Computed values

* 0.5 ML O(3-fold hollow)/Mo(110)-(2×1), C atom (in C8H21N2Si; bonded to 3 H and C; one of 4 alike) of reacted SiH2(NEt2)2 (split into C8H21N2Si (on O) and H (on Mo)), coverage 0.55 per nm²: r2SCAN+rVV10 (remark: other products may be lower) bond length C-H 1.09 Å, bond length C-C 1.52 Å, height above the adsorbate-free surface's top heavy atom 4.6 Å